Computed values

- Ag2Al3 [P1, No. 1]: r2SCAN ε_2 at 3 eV excluding the intraband (Drude) term 11, ε_2 at 5 eV excluding the intraband (Drude) term 3.0
- V2CrAl [P4/mmm, No. 123]: r2SCAN average partial charge on vanadium by Bader partitioning 0.33 e, average partial charge on chromium by Bader partitioning -0.46 e, average partial charge on aluminum by Bader partitioning -0.21 e
- K2NbO2F3 [Pnma, No. 62]: r2SCAN F 2p orbital occupancy per atom 5.7, barycentre of the filled part of the F 2p band referenced to the valence band edge E_v -2.51 eV
- Ba7Ca2Mn3V2O20 [R-3m, No. 166]: HSE06 largest unsigned sphere-projected magnetic moment among manganese sites 2.59 μB
- La2Ir4InGa3 [P-4m2, No. 115]: r2SCAN mean atomic volume 19.6 Å³ per atom
- AcCrMoO6 [P312, No. 149]: r²SCAN+U magnetic moment at the Cr site 2.40 μB, magnetic moment at the Mo site 0.10 μB
- C6H12N2O7P2 [P-1, No. 2]: r²SCAN+rVV10 elastic constant C11 81.3 GPa, elastic constant C12 26.8 GPa, elastic constant C13 9.6 GPa, elastic constant C22 51.1 GPa, elastic constant C23 9.8 GPa, elastic constant C33 51.4 GPa
- YRhF6 [R-3]: r2SCAN elastic constant C15 -5.4 GPa